Calculated properties

At the LDA level, calcium diiodide (Pnnm, orthorhombic) (+0.8% uniaxial strain along [010]) shows an E$_{strain}$ of 0.128 meV/atom and a uniaxial tensile stress (negative in compression) of 0.143 GPa.
At the GFN1-xTB (tight binding) level, ScTi3N4 (Pm-3m) (-2% biaxial strain in the (001) plane) shows an E$_{strain}$ of 7.138 meV/atom and a mean in-plane stress (negative in compression) of -6.949 GPa.
According to PET-OMat-S (machine-learned potential), Cu$_{3}$In$_{5}$ (Pm, monoclinic) (-1.5% biaxial strain in the (001) plane) has an E$_{strain}$ of 1.704 meV/atom and a mean in-plane stress (negative in compression) of -0.888 GPa.
According to LDA, HfWO$_{5}$ (Pmn2$_{1}$, orthorhombic) (-1% biaxial strain in the (010) plane) has an E$_{strain}$ of 4.249 meV/atom and a mean in-plane stress (negative in compression) of -4.691 GPa.
According to rigid-ion Morse (force field), Nd2NiO4 (I4/mmm) (+2% biaxial strain in the (110) plane, other dimensions held) has an E$_{strain}$ of 9.074 meV/atom and a mean in-plane stress (negative in compression) of 4.937 GPa.
At the EAM (force field) level, PtNiCu$_{2}$ (C2/m, monoclinic) (+3% biaxial strain in the (010) plane, other dimensions held) shows an E$_{strain}$ of 22.87 meV/atom and a mean in-plane stress (negative in compression) of 9.425 GPa.
According to PET-OMAD-S (machine-learned potential), Nb$_{5}$C$_{2}$N$_{3}$ (Immm, orthorhombic) (-1.2% biaxial strain in the (001) plane) has an E$_{strain}$ of 5.355 meV/atom and a mean in-plane stress (negative in compression) of -6.766 GPa.
At the PBEsol level, Na2TaNbO6 (R3) (+1% biaxial strain in the (0001) plane) shows an E$_{strain}$ of 1.640 meV/atom and a mean in-plane stress (negative in compression) of 2.469 GPa.
At the SevenNet-l3i5 (machine-learned potential) level, Ce$_{2}$NiSi$_{3}$ (P-6m2, hexagonal) (+1.5% uniaxial strain along [11-20]) shows an E$_{strain}$ of 1.307 meV/atom and a uniaxial tensile stress (negative in compression) of 1.462 GPa.
At the r2SCAN+rVV10 level, Sn2PtS5Se (P3m1) (+1% uniaxial strain along [0001], other dimensions held) (remark: doubtful: it includes the strain energy of another functional's geometry) shows an E$_{strain}$ of -1.846 meV/atom.
At the GFN1-xTB (tight binding) level, In$_{3}$Ga$_{3}$Al$_{2}$As$_{8}$ (P3m1, trigonal) (-2.4% biaxial strain in the (0001) plane) shows an E$_{strain}$ of 10.14 meV/atom and a mean in-plane stress (negative in compression) of -2.887 GPa.
According to PET-MAD-S 1.6 (machine-learned potential), Pb$_{5}$Se$_{3}$Te$_{2}$ (C2/m, monoclinic) (-0.5% biaxial strain in the (001) plane) has an E$_{strain}$ of 0.374 meV/atom and a mean in-plane stress (negative in compression) of -0.373 GPa.
At the LDA level, zinc-blende indium monoantimonide (-1.5% biaxial strain in the (001) plane) shows an E$_{strain}$ of 2.988 meV/atom and a mean in-plane stress (negative in compression) of -0.967 GPa.
At the PBEsol level, GeSi$_{5}$N$_{8}$ (Pm, monoclinic) (-2.4% biaxial strain in the (100) plane) shows an E$_{strain}$ of 18.14 meV/atom and a mean in-plane stress (negative in compression) of -11.51 GPa.
According to Stillinger-Weber (force field), Cd$_{3}$Zn$_{2}$S$_{3}$Se$_{2}$ (Cm, monoclinic) (+3.38% shear strain between [001] and [010]) has an E$_{strain}$ of 2.578 meV/atom and a shear stress component of 1.030 GPa.
According to PET-OMat-S (machine-learned potential), paraelectric hexagonal YMnO3 (P63/mmc) (+1% biaxial strain in the (10-10) plane) has an E$_{strain}$ of 1.873 meV/atom and a mean in-plane stress (negative in compression) of 2.316 GPa.